Calculated properties

formula; symmetry; system; theory; remark; half the trace of the surface stress tensor (tensile positive) [N/m]
Lu₃SnC (111); Pm3̄m; outermost layer half a plane of C, subsurface Lu₃Sn; r2SCAN; -; 0.9
Ag₂Te₂S (100); C2/m; outermost layer Te, subsurface Ag; r2SCAN+rVV10; -; 0.4
cubic perovskite strontium ferrate(IV); -; (210)-oriented surface, outermost layer half a plane of SrO, subsurface FeO₂; r2SCAN; -; 0.3
manganese tetraboride (001); Immm; outermost layer 2 B, subsurface Mn; r2SCAN; -; 6.3
Ho₂AlSi₂ (011); Immm; outermost layer half a plane of Al, subsurface HoSi; r2SCAN; -; 0.8
TbZnSn (0001); P6₃/mmc; outermost layer half a plane of Tb, subsurface Sn; r2SCAN; -; -0.4
Sr2InGa2; C2/m; (010) surface, ending in Sr2InGa2 over Sr2InGa2; r2SCAN; -; 0.6
Sr₃Au₄Si₄ (114); Immm; outermost layer Si, subsurface Si and SrAu; r2SCAN; -; 0.2
ScPtSi (100); Pnma; outermost layer half a plane of Sc, subsurface PtSi; r2SCAN; -; 0.6
TiW; P21/m; (100) surface, ending in Ti over W, Ti and W; r2SCAN; -; 2.7
ordered W₀.₂₅Mo₀.₇₅ (001); P4/mmm; outermost layer half a plane of Mo, subsurface Mo and W; r2SCAN; -; 4.2
LaScSi (101); I4/mmm; outermost layer half a plane of Sc, subsurface La; r2SCAN; -; 1.4
NdP5; P21/m; (100) surface, ending in Nd over 3 P; r2SCAN; 4f levels left out; -1.5
AuAlS₂ (112̄0); P6₃/mmc; outermost layer AuAlS₂, subsurface AuAlS₂; r2SCAN; -; 0.6
Nd₃Au₃Bi₄ (110); I4̄3d; outermost layer half a plane of Bi, subsurface NdAu; r2SCAN+rVV10; 4f levels left out; 1.3
Ba6PdAg; P-31c; (10-10) surface, ending in Ba4Ag over Ba4Pd2; r2SCAN; -; 0.2